DFT results

harmonic transition-state theory on rev-vdW-DF2 predicts that BH₂OC(CH₃)(CHC(CH₃)(O))* → BH₂* + acac* on Co(0001) (acac: acetylacetonate) (remark: this method missed its lab check on barriers) has a log10 of the forward rate constant in s⁻¹ (200 °C) of 4.2, a log10 of the forward rate constant in s⁻¹ (300 °C) of 5.8, a log10 of the forward rate constant in s⁻¹ (400 °C) of 7.0, a log10 of the backward rate constant in s⁻¹ (300 °C, per site at unit coverages) of 8.2 and a log10 of the reaction probability per collision from the gas (300 °C) of 0.0.

harmonic transition-state theory on rev-vdW-DF2 predicts that the reaction H2O* → OH* + H* on Ru(0001) precovered with 7.9 O per nm² (1.02 nm² cell) (remark: this method missed its lab check on clean surfaces' barriers) has a log10 of the forward rate constant in s⁻¹ (200 °C) of 3.1, a log10 of the forward rate constant in s⁻¹ (300 °C) of 4.8, a log10 of the forward rate constant in s⁻¹ (400 °C) of 6.0, a log10 of the backward rate constant in s⁻¹ (300 °C, per site at unit coverages) of 8.5 and a log10 of the reaction probability per collision from the gas (300 °C, if the layer doesn't block it) of -5.0.

harmonic transition-state theory on RPBE//rev-vdW-DF2 gives the reaction RhCp(CO)2* → Rh(CO)2* + (Cp)* on Rh(111) precovered with 12.7 H per nm² (simulation cell of 1.57 nm² in the surface plane) (remark: DFT didn't follow the whole path; may be too fast, as any rise to the separated fragments isn't counted) a log10 of the forward rate constant in s⁻¹ (200 °C) of 3.6, a log10 of the forward rate constant in s⁻¹ (300 °C) of 5.3, a log10 of the forward rate constant in s⁻¹ (400 °C) of 6.4 and a log10 of the reaction probability per collision from the gas (300 °C, if the layer doesn't block it) of -7.5.

harmonic transition-state theory on RPBE//rev-vdW-DF2 gives MoO(N(CH₃)₂)* → MoO* + N(CH₃)₂* on the Mo(111) surface a log10 of the forward rate constant in s⁻¹ (200 °C) of 8.8, a log10 of the forward rate constant in s⁻¹ (300 °C) of 9.6, a log10 of the forward rate constant in s⁻¹ (400 °C) of 10.2 and a log10 of the backward rate constant in s⁻¹ (300 °C, per site at unit coverages) of 12.0.

harmonic transition-state theory on rev-vdW-DF2 predicts that the surface reaction cyclo[C(CH₃)(SiH)CHCHCHCH](ads) → cyclo[C(CH₃)(Si)CHCHCHCH](ads) + H(ads) on PtSi(011) (Si termination, b < a < c setting) (remark: this method missed its lab check on barriers) has a log10 of the forward rate constant in s⁻¹ (200 °C) of 9.3, a log10 of the forward rate constant in s⁻¹ (300 °C) of 10.1, a log10 of the forward rate constant in s⁻¹ (400 °C) of 10.6 and a log10 of the backward rate constant in s⁻¹ (300 °C, per site at unit coverages) of 7.2.

harmonic transition-state theory on rev-vdW-DF2 predicts that the reaction cyclo[C(CH2CH3)CH2CH2CHCH]* → EtCpH* + H* on Ni/Si-terminated NiSi(010) (axes b < a < c) (EtCpH: 1-ethylcyclopentadiene) (remark: this method missed its lab check on barriers) has a log10 of the forward rate constant in s⁻¹ (200 °C) of 9.5, a log10 of the forward rate constant in s⁻¹ (300 °C) of 10.1, a log10 of the forward rate constant in s⁻¹ (400 °C) of 10.6 and a log10 of the backward rate constant in s⁻¹ (300 °C, per site at unit coverages) of 4.4.

harmonic transition-state theory on rev-vdW-DF2 gives the reaction Al(CH3)3* + WCl5* → Al(CH3)3Cl* + WCl4* on W(110) (remark: this method missed its lab check on barriers; only an estimate, as no saddle converged) a log10 of the forward rate constant in s⁻¹ (200 °C, per site at unit coverages) of 11.2, a log10 of the forward rate constant in s⁻¹ (300 °C, per site at unit coverages) of 11.6 and a log10 of the forward rate constant in s⁻¹ (400 °C, per site at unit coverages) of 11.9.

harmonic transition-state theory on optB88-vdW//rev-vdW-DF2 predicts that the bond-breaking step that turns adsorbed Si₂H₆ into adsorbed SiH₃SiH₂ plus hydrogen adatom on Co/Si-terminated CoSi(100) (remark: the same calculation in rev-vdW-DF2 missed its lab check on barriers; the barrier may be too low, as DFT didn't follow the whole path; it probably has a faster way to split) has a log10 of the forward rate constant in s⁻¹ (200 °C) of 11.0, a log10 of the forward rate constant in s⁻¹ (300 °C) of 11.3, a log10 of the forward rate constant in s⁻¹ (400 °C) of 11.6, a log10 of the backward rate constant in s⁻¹ (300 °C, per site at unit coverages) of 8.4 and a log10 of the reaction probability per collision from the gas (300 °C) of 0.0.